When interstitial Be at the core of the 30° Shockley partial dislocation with Ga core atoms in cubic gallium(III) antimonide (F-43m) (Burgers vector 1/6⟨112⟩, line along ⟨110⟩, glide plane (111), core structure: glide set, with its core atoms paired along the line, one defect per 17.3 Å of line) is calculated with r²SCAN, the d_NN(Be), bulk, q = 0 is 2.46 Å, the q_Löwdin(Be), bulk, defect charge 0 is 1.31 e and the defect-induced volume change upon relaxation in the bulk, charge 0 is 4.2 Å^3.